{"compound": "CSnTi3", "space_group": "Pm-3m, no. 221", "method": "DFT-r2SCAN", "formation energy [eV/atom]": -0.67}
{"compound": "P3Sc4Se", "space_group": "I4/mmm, no. 139", "method": "DFT-PBEsol", "formation energy [eV/atom]": -1.64}
{"compound": "Ca2NbO4", "space_group": "I4/mmm, no. 139", "method": "DFT-r2SCAN", "formation energy [eV/atom]": -3.00}
{"compound": "Mo5Ta3", "space_group": "Cmmm, no. 65", "method": "DFT-PBEsol", "formation energy [eV/atom]": -0.16}